the gas-phase protolysis W(CH3O)Cl4 + CH3OH → W(CH3O)2Cl3 + HCl / ωB97X-D3(BJ) / W-O distance (new bond in the first product) 1.82 Å / W-O Mayer bond order (new bond in the first product) 1.25 / Hirshfeld charge on the W in the first product 0.64 e / H-Cl distance (new bond in the second product) 1.28 Å / H-Cl Mayer bond order (new bond in the second product) 0.99